Calculated properties

Calculations on an O atom (neighbours Zn at 1.98 Å (which has 4 O), Zn at 1.99 Å (5 O), In at 2.04 Å (4 O), Zn at 2.18 Å (4 O); 3.21 Å from the defect) at an O vacancy (charge +2; the missing O was bonded to 2 In and 1 Ga; nearest metals Ga at 1.9 Å, In at 2.4 Å, In at 2.6 Å, Ga at 3.5 Å and Ga at 3.5 Å) in amorphous InGaZnO4 (cooled at 270 K/ps) with r2SCAN with a full core hole (remark: such values missed their lab check; a learned potential made the glass) yield an O K-edge XAS onset shift vs. the same atom in the defect-free structure of -0.85 eV and an O K-edge XANES centroid shift (same atom, with defect minus without) of -0.05 eV.